First-principles data

We ran DFT-PBEsol on the Co3Ga2Al2 (10-11) surface in R-3m, No. 166 (10.2 Å thick) and found that its surface energy is 2.13 J/m².

We ran revTPSS on a Sb-for-Si substitution (site 6 of 14) in ordered Ge0.125Si0.875 in P1, No. 1 (substituted fraction x = 1/28) (remark: doubtful: it includes the strain energy of another functional's geometry) and found that its substitution energy is 0.88 eV.